First-principles data

Compound	Symmetry	Case	Functional	Result
Sr2MgO2(SO4)	Pmma	-	r2SCAN	formation energy -2.57 eV per atom
Cr2N6Th3	I4/mmm, tetragonal	-	r2SCAN	density 10.15 g/cm³; cohesive energy 6.35 eV/atom; states at Fermi level 0.237 per eV per atom
Th2Fe2In	P-6m2	-	r2SCAN	volume 24.5 Å³ per atom
Ir2O6Si	P42/mnm, tetragonal	-	r2SCAN	density 9.69 g/cm³; energy above competing phases 152 meV/atom; cohesive energy 5.48 eV/atom; states at Fermi level 0.33 per eV per atom
In2SSe2 (110)	Cc, monoclinic	-	r2SCAN+rVV10	surface energy 0.54 J/m²
C2Re3W	P-6m2, hexagonal	-	r2SCAN	shear modulus 273.3 GPa; Young's modulus 671 GPa
GePt2Ti	Pmm2, orthorhombic	-	r2SCAN	formation energy -0.77 eV per atom
BaCo8FeSi4	I4/mcm, tetragonal	-	r2SCAN	volume 12.9 Å³ per atom
BaO7W2	P-1, triclinic	no spin	r2SCAN	volume 15.0 Å³ per atom
Cs4InLiSn3	Cc, monoclinic	-	r2SCAN	formation energy -0.38 eV per atom
Al3CuO5	P21/c, monoclinic	-	r2SCAN	formation energy -2.82 eV per atom
CaMg2Te3	Cmc21, orthorhombic	-	r2SCAN	volume 36.9 Å³ per atom